First-principles data

We ran LAK on r2SCAN geometries on an O atom (bonded to 1 In, 1 Ga and 1 Zn; 3.99 Å from the defect) at an O vacancy holding one H (charge -1; as H on metal; the missing O was bonded to 2 In and 1 Ga; nearest metals Ga at 1.6 Å, In at 2.1 Å, In at 2.7 Å, Ga at 3.5 Å and Ga at 3.6 Å) in amorphous InGaZnO4 generated with a cooling rate of 270 K/ps (remark: such values missed their lab check; a learned potential made the glass; it may ionize in a larger cell; metals trap two of the electrons, and in HSE06 such forms are almost never as stable as charge +1) and found that its ¹⁷O quadrupolar coupling constant C_Q is 4.32 MHz.